crystal  symmetry  system  method  remark  spectral width of the emission at T = 0 K (h⁺ capture, initial q = -2) [eV]
monoclinic HfO₂  P2₁/c  H-F pair (Hᵢ–F(O)), on the O site with 3 Hf neighbours at a mean 2.08 Å, net spin 1 μB at charge -1 and 0 μB at charge -2, in a metastable form at charge -2  DD-r2SCAN  one charge is never the lowest (negative U); the host also self-traps holes; such values missed their lab check  0.49